Simulation summary

With r2SCAN, we obtain for Hf₀.₅Zr₀.₅O₂ (polar orthorhombic Pca2₁) doped with Mg on 6.25% of the cation sublattice and charge-balanced by vacancies on 3.12% of O sites (biaxially strained (0%) (111) film, one Hf₁₅Zr₁₅Mg₂O₆₂ special quasi-random supercell, monodomain state, direction 1 the long axis and direction 3 the polar axis, with P measured from fluorite) (remark: not checked against measurements) a piezoelectric strain coefficient d33,f of a clamped thin film, normal to the film plane of -0.93 pm/V.

With PBEsol, we obtain for wurtzite GaN with Lu on 16.7% of the cation sites ((0001) film at +1% biaxial strain, one quasi-random Ga40Lu8N48 cell, single domain) (remark: the same calculation in r2SCAN+rVV10 missed its lab check) a piezoelectric strain coefficient d33,f of a clamped thin film, normal to the film plane of 5.53 pm/V.

With r2SCAN, we obtain for HfO₂ (polar orthorhombic Pca2₁) doped with Er on 6.25% of the cation sublattice and charge-balanced by vacancies on 1.56% of O sites (biaxially strained (0%) (001) film, one Hf₃₀Er₂O₆₃ special quasi-random supercell, monodomain state, direction 1 the long axis and direction 3 the polar axis, with P measured from fluorite) (remark: not checked against measurements) a piezoelectric strain coefficient d33,f of a clamped thin film, normal to the film plane of -3.03 pm/V.

Calculations on polar orthorhombic (Pca21) ZrO₂ with Sr on 6.25% of the cation sites and Mo on 6.25% of the cation sites (stress-free, one Zr₂₈Sr₂Mo₂O₆₄ SQS, monodomain, 1 = long axis, 3 = polarization direction with fluorite as the nonpolar reference) with r2SCAN+rVV10 (remark: not checked against measurements; functionals disagree widely) yield a piezoelectric strain coefficient d33,f of a laterally clamped film, along c of -8.73 pm/V.

Calculations on polar orthorhombic (Pca21) HfO2 with Nd on 6.25% of the cation sites and compensating vacancies on 1.56% of the O sites ((001) film at +2% biaxial strain, one quasi-random Hf30Nd2O63 cell, single domain, axis 1 the long one and 3 along the polarization as counted from fluorite) with r2SCAN (remark: not checked against measurements) yield a piezoelectric strain coefficient d33,f of a clamped thin film, normal to the film plane of -6.83 pm/V.

With PBEsol, we obtain for Hf₀.₅Zr₀.₅O₂ (polar orthorhombic Pca2₁) doped with Ba on 3.12% of the cation sublattice and charge-balanced by vacancies on 1.56% of O sites (biaxially strained (+2%) (111) film, one Zr₁₆Hf₁₅BaO₆₃ special quasi-random supercell, monodomain state, direction 1 the long axis and direction 3 the polar axis, with P measured from fluorite) (remark: not checked against measurements) a piezoelectric strain coefficient d33,f of a clamped thin film, normal to the film plane of -1.53 pm/V.

With r2SCAN+rVV10, we obtain for Ca-substituted wurtzite ZnO (25% cation-site substitution) ((0001) film, +1% epitaxial strain, one Zn₃₆Ca₁₂O₄₈ SQS supercell, single-domain state) (remark: this method missed its lab check) a piezoelectric strain coefficient d33,f of a clamped thin film, normal to the film plane of 14.26 pm/V.

With PBEsol, we obtain for wurtzite AlN with Ca on 8.33% of the cation sites and Si on 8.33% of the cation sites ((0001) film at -1% biaxial strain, one quasi-random Al40Ca4Si4N48 cell, single domain) (remark: the same calculation in r2SCAN+rVV10 missed its lab check) a piezoelectric strain coefficient d33,f of a clamped thin film, normal to the film plane of 4.20 pm/V.

Calculations on polar orthorhombic (Pca21) HfO2 with Ca on 3.12% of the cation sites and compensating vacancies on 1.56% of the O sites ((001) film at -1% biaxial strain, one quasi-random Hf31CaO63 cell, single domain, axis 1 the long one and 3 along the polarization as counted from fluorite) with PBEsol (remark: not checked against measurements) yield a piezoelectric strain coefficient d33,f of a clamped thin film, normal to the film plane of -2.39 pm/V.

With r2SCAN, we obtain for La-substituted wurtzite Al₀.₇₅Sc₀.₂₅N (16.7% cation-site substitution) ((0001) film, -3% epitaxial strain, one Al₂₈Sc₁₂La₈N₄₈ SQS supercell, single-domain state) (remark: the same calculation in r2SCAN+rVV10 missed its lab check) a piezoelectric strain coefficient d33,f of a clamped thin film, normal to the film plane of 4.37 pm/V.

Calculations on La-substituted wurtzite Al₀.₆₇Sc₀.₃₃N (16.7% cation-site substitution) ((0001) film, +3% epitaxial strain, one Al₂₄Sc₁₆La₈N₄₈ SQS supercell, single-domain state) with r2SCAN+rVV10 (remark: this method missed its lab check) yield a piezoelectric strain coefficient d33,f of a clamped thin film, normal to the film plane of 15.69 pm/V.

Calculations on B-substituted wurtzite GaN (16.7% cation-site substitution) ((0001) film, +1% epitaxial strain, one Ga₄₀B₈N₄₈ SQS supercell, single-domain state) with PBEsol (remark: the same calculation in r2SCAN+rVV10 missed its lab check; linear only in small strains; functionals disagree widely) yield a piezoelectric strain coefficient d33,f of a clamped thin film, normal to the film plane of 0.61 pm/V.

With r2SCAN+rVV10, we obtain for polar orthorhombic (Pca21) Hf0.5Zr0.5O2 with Sc on 12.5% of the cation sites and compensating vacancies on 3.12% of the O sites ((111) film at -2% biaxial strain, one quasi-random Hf14Zr14Sc4O62 cell, single domain, axis 1 the long one and 3 along the polarization as counted from fluorite) (remark: not checked against measurements; the polar phase is strongly distorted; functionals disagree widely) a piezoelectric strain coefficient d33,f of a clamped thin film, normal to the film plane of -2.00 pm/V.

Calculations on Hf₀.₅Zr₀.₅O₂ (polar orthorhombic Pca2₁) doped with Gd on 12.5% of the cation sublattice and charge-balanced by vacancies on 3.12% of O sites (biaxially strained (0%) (001) film, one Hf₁₄Zr₁₄Gd₄O₆₂ special quasi-random supercell, monodomain state, direction 1 the long axis and direction 3 the polar axis, with P measured from fluorite) with r2SCAN+rVV10 (remark: not checked against measurements) yield a piezoelectric strain coefficient d33,f of a clamped thin film, normal to the film plane of -2.19 pm/V.

Calculations on ZrO₂ (polar orthorhombic Pca2₁) doped with Y on 6.25% of the cation sublattice and charge-balanced by vacancies on 1.56% of O sites (biaxially strained (-3%) (111) film, one Zr₃₀Y₂O₆₃ special quasi-random supercell, monodomain state, direction 1 the long axis and direction 3 the polar axis, with P measured from fluorite) with r2SCAN+rVV10 (remark: not checked against measurements) yield a piezoelectric strain coefficient d33,f of a clamped thin film, normal to the film plane of -6.51 pm/V.

Calculations on Y-substituted wurtzite GaN (33.3% cation-site substitution) ((0001) film, 0% epitaxial strain, one Ga₃₂Y₁₆N₄₈ SQS supercell, single-domain state) with r2SCAN (remark: the same calculation in r2SCAN+rVV10 missed its lab check) yield a piezoelectric strain coefficient d33,f of a clamped thin film, normal to the film plane of 8.46 pm/V.

Calculations on Lu-substituted wurtzite AlN (16.7% cation-site substitution) ((0001) film, -2% epitaxial strain, one Al₄₀Lu₈N₄₈ SQS supercell, single-domain state) with LDA (remark: the same calculation in r2SCAN+rVV10 missed its lab check) yield a piezoelectric strain coefficient d33,f of a clamped thin film, normal to the film plane of 4.48 pm/V.

With LDA, we obtain for polar orthorhombic (Pca21) Hf0.5Zr0.5O2 with Ca on 6.25% of the cation sites and compensating vacancies on 3.12% of the O sites ((111) film at +2% biaxial strain, one quasi-random Hf15Zr15Ca2O62 cell, single domain, axis 1 the long one and 3 along the polarization as counted from fluorite) (remark: not checked against measurements) a piezoelectric strain coefficient d33,f of a clamped thin film, normal to the film plane of 3.26 pm/V.

Calculations on HfO₂ (polar orthorhombic Pca2₁) doped with Sr on 3.12% of the cation sublattice and charge-balanced by vacancies on 1.56% of O sites (biaxially strained (-1%) (111) film, one Hf₃₁SrO₆₃ special quasi-random supercell, monodomain state, direction 1 the long axis and direction 3 the polar axis, with P measured from fluorite) with r2SCAN (remark: not checked against measurements) yield a piezoelectric strain coefficient d33,f of a clamped thin film, normal to the film plane of -3.05 pm/V.

With r2SCAN+rVV10, we obtain for polar orthorhombic (Pca21) ZrO2 with Ti on 12.5% of the cation sites (stress-free, one quasi-random Zr28Ti4O64 cell, single domain, axis 1 the long one and 3 along the polarization as counted from fluorite) (remark: not checked against measurements) a piezoelectric strain coefficient d33,f of a laterally clamped film, along c of -8.62 pm/V.

Calculations on Gd-substituted wurtzite GaN (33.3% cation-site substitution) ((0001) film, -1% epitaxial strain, one Ga₃₂Gd₁₆N₄₈ SQS supercell, single-domain state) with r2SCAN (remark: the same calculation in r2SCAN+rVV10 missed its lab check) yield a piezoelectric strain coefficient d33,f of a clamped thin film, normal to the film plane of 5.33 pm/V.

With LDA, we obtain for Y-substituted wurtzite Al₀.₆₇Sc₀.₃₃N (16.7% cation-site substitution) ((0001) film, 0% epitaxial strain, one Al₂₄Sc₁₆Y₈N₄₈ SQS supercell, single-domain state) (remark: the same calculation in r2SCAN+rVV10 missed its lab check) a piezoelectric strain coefficient d33,f of a clamped thin film, normal to the film plane of 22.37 pm/V.

Calculations on (Zn, Zr)-codoped w-GaN with Zn on 16.7% and Zr on 16.7% of cation sites ((0001) film, +2% epitaxial strain, one Ga₃₂Zn₈Zr₈N₄₈ SQS supercell, single-domain state) with r2SCAN+rVV10 (remark: this method missed its lab check) yield a piezoelectric strain coefficient d33,f of a clamped thin film, normal to the film plane of 9.61 pm/V.

Calculations on ZrO₂ (polar orthorhombic Pca2₁) doped with Gd on 12.5% of the cation sublattice and charge-balanced by vacancies on 3.12% of O sites (biaxially strained (0%) (001) film, one Zr₂₈Gd₄O₆₂ special quasi-random supercell, monodomain state, direction 1 the long axis and direction 3 the polar axis, with P measured from fluorite) with r2SCAN (remark: not checked against measurements; a more distorted form of the stress-free polar phase is lower) yield a piezoelectric strain coefficient d33,f of a clamped thin film, normal to the film plane of -2.45 pm/V.